Computed values

According to r²SCAN on HSE06 geometries, Mn on Ga's site next to interstitial N in wurtzite GaN (P63mc) (charge -1, spin 2, about Cs symmetry) has a total spin-up minus spin-down population of the Ga atoms of 0.10 electrons, a total spin-up minus spin-down population of the Mn atoms of 3.81 electrons and a total spin-up minus spin-down population of the N atoms of 0.09 electrons.